{"formula": "Mg3Cu3Ge", "sg": "R-3m", "xc": "optB86b-vdW", "DOS near EF (about ±0.2 eV) [states/eV per atom]": 0.338}
{"formula": "orthorhombic NiSc2As", "sg": "Amm2", "xc": "HSE06 hybrid DFT", "DOS near EF (about ±0.2 eV) [states/eV per atom]": 0.366, "⟨vF⟩ [10⁵ m/s]": 4.122, "Hill shear modulus [GPa]": 68.37, "Hill Young's modulus EH [GPa]": 170.1, "Poisson's ratio νH in the Hill approximation": 0.244, "speed of sound (longitudinal, polycrystalline) [km/s]": 6.195}